[DFT-HSE06] N dangling bond (backed by two Si) near the interface of nitrided SiO2 on Si0.75Ge0.25(110) strained to Si, 0.2 Å into the Si0.75Ge0.25 from interface 2 (remark: one site in one model; one charge is only metastable; the defect moves or rebonds away from this site; this method failed its lab check on Si and SiC): transition level above valence band of Si0.75Ge0.25 (0/-1) = 1.11 eV